DFT results

optB88-vdW//rev-vdW-DF2 gives the dissociation step CCHCHC(ad) → CHCHC(ad) + C(ad) on a C54-TiSi2(131) slab terminated by Si and Ti atoms (lattice constants a < b < c) (remark: not checked against measurements; the surface itself rearranges) a ΔE_rxn (species adsorbed separately) of 0.39 eV.
HSE06-D3(BJ)//r2SCAN+rVV10 with a CCSD(T) cluster correction predicts that the reaction H* + H* → H2(g) (recombinative desorption) at two bonded surface atoms (Si-H and Ge-H) on H-covered Si(110) (1.25 nm² cell) (remark: not checked against measurements; other bonds change too; the surface rearranged as it relaxed) has an overall reaction energy, products separated of 1.88 eV, a ΔE(ads. products), pre-desorption reaction energy of 1.82 eV and an energy cost of desorbing the gaseous product from the surface of 0.07 eV.
optB88-vdW//rev-vdW-DF2 gives SiFCH3* dissociation to CH3* + SiF* on Si-terminated MoSi2(112) (tetragonal phase) (remark: not checked against measurements; the surface itself rearranges) a ΔE_rxn (species adsorbed separately) of 0.01 eV.
r2SCAN+rVV10//rev-vdW-DF2 predicts that the MoO2(CH3)I* + H* → MoO2I* + CH4* step on the (321) surface of Mo (remark: this method puts whole depositions too far uphill) has a ΔE_rxn (species adsorbed separately) of 0.69 eV.
HSE06-D3(BJ)//r2SCAN+rVV10 gives the reaction O-[C3H9Si]* + Mo(NtBu)2(NMe2)2 → O-Mo(NtBu)2(NMe2)* + [C3H9Si]NMe2 (Mo(NtBu)2(NMe2)2 = bis(tert-butylimido)bis(dimethylamido)molybdenum) at a full inhibitor layer of (dimethylamino)trimethylsilane (bound by SiMe3(NMe2) + H* → SiC3H9* + C2H7N; 2.8 per nm²), less one molecule per cell, on amorphous SiO2 with 4.1 OH/nm² (1.45 nm² surface unit cell) (remark: not checked against measurements; one patch of a glass that a learned potential made; the slab has a lower form) an energy change of reaction from isolated reactants to adsorbed products of 0.98 eV and an overall reaction energy, separated reactants to separated products of 0.36 eV.
rev-vdW-DF2 predicts that the decomposition of surface-bound CHC(CF3)O to surface-bound CC(CF3)O and hydrogen adatom on Rh(211) (remark: not checked against measurements) has a ΔE_rxn (species adsorbed separately) of -0.62 eV.
rev-vdW-DF2 predicts that the reaction CH3NH2* → CH3NH* + H* on W(110) (remark: not checked against measurements) has a ΔE_rxn (species adsorbed separately) of -0.83 eV.
r2SCAN+rVV10 gives the reaction Si2H6 → SiH2(SiH3)* + H* on bare Si(100), with buckled dimers (p(2×2)) (1.18 nm² cell) (remark: not checked against measurements) an energy change of reaction from isolated reactants to adsorbed products of -2.23 eV.
r2SCAN+rVV10//rev-vdW-DF2 predicts that the decomposition of surface-bound NH2NH to surface-bound NH2N and hydrogen adatom on Ru(0001) (remark: not checked against measurements) has a ΔE_rxn (species adsorbed separately) of -0.27 eV.
RPBE//rev-vdW-DF2 predicts that the reaction Ir(cod)(Cp)* + O* → Ir(cod)* + cyclo[CH(O)CHCHCHCH]* on Ir(211) (cod: 1,5-cyclooctadiene) (remark: this method puts whole depositions too far uphill) has a ΔE_rxn (species adsorbed separately) of -2.43 eV.
r2SCAN+rVV10 predicts that the reaction Hf-O + HCl → Hf-Cl + H-O of one molecule with one Hf-O bond in HfO2 in non-crystalline form (search over bonds of this kind, lowest result) (remark: this method missed its lab check on reaction energies; a learned potential made the glass; the search is unsure in glasses with a metal; the attacked bond doesn't fully break) has an E(product) − E(empty glass) − E(free molecule) of -0.67 eV.
r2SCAN+rVV10//rev-vdW-DF2 predicts that the reaction cyclo[CH2CH2CH2CH2CH2CH]* → cyclo[CH2CH2CH2CH2CHCH]* + H* on Al-terminated Al3Ti(110) (remark: not checked against measurements) has a ΔE_rxn (species adsorbed separately) of 0.38 eV.
optB88-vdW//rev-vdW-DF2 gives dissociation of adsorbed C2H4 into 2 adsorbed CH2 on the Si-terminated tetragonal WSi2(112) surface (remark: not checked against measurements; the surface itself rearranges) a ΔE_rxn (species adsorbed separately) of 0.13 eV.
optB88-vdW//r2SCAN+rVV10 gives the reaction [C2H3O2]* + WF6 → F* + [C2H3O2]WF5* at a full inhibitor layer of acetic acid (bound by AcOH + OH* → C2H3O2* + H2O; 5.4 per nm²) on amorphous Al2O3 with 7.2 OH/nm² (1.11 nm² surface unit cell) (remark: not checked against measurements; one patch of a glass that a learned potential made; other bonds change too; the reference layer relaxed to a lower form; the slab has a lower form) an energy change of reaction from isolated reactants to adsorbed products of 0.14 eV.
optB88-vdW//rev-vdW-DF2 gives the reaction NbCp(CO)4* → Nb(CO)4* + (Cp)* on Si-terminated NbSi2(10-12) (remark: this method puts whole depositions too far uphill; the surface itself rearranges) a ΔE_rxn (species adsorbed separately) of -0.58 eV.
rev-vdW-DF2 gives the reaction HN(CH3)2* → N(CH3)2* + H* on Al-terminated γ-TiAl(110) (remark: not checked against measurements) a ΔE_rxn (species adsorbed separately) of -0.39 eV.